Calculated properties

Lu₂Zn₂AsSbO₂ (P4mm, tetragonal) by PET-MAD-S 1.6 (machine-learned potential) -> lowest Γ-point phonon frequency excluding acoustic modes (imaginary reported as negative) 42.15 cm^-1, κl,avg (300 K) 2.411 W/m·K, phonon thermal conductivity κph in the plane normal to c at 300 K 3.182 W/m·K, lattice thermal conductivity κL along c at 300 K 0.869 W/m·K, mean κ_lat of the monoisotopic crystal at T = 300 K 2.418 W/m·K
Mn₂Ga₂S₅ (P3̄m1, trigonal) by rVV10 (remark: not the ground state) -> formation energy -0.69 eV atom⁻¹